| formula | space group | method | result |
|---|---|---|---|
| SrMgCu2 | Pmmn | r²SCAN | real relative permittivity (n² − k²) at 633 nm -12; imaginary permittivity ε″ at 633 nm 8.0 |
| Ta3RhAl2C | Fd-3m | r²SCAN | interband imaginary permittivity ε″ at 0.5 eV 89; interband imaginary permittivity ε″ at 0.75 eV 51; interband imaginary permittivity ε″ at 1 eV 31; interband imaginary permittivity ε″ at 1.25 eV 27; interband imaginary permittivity ε″ at 1.5 eV 29; interband imaginary permittivity ε″ at 2 eV 23 |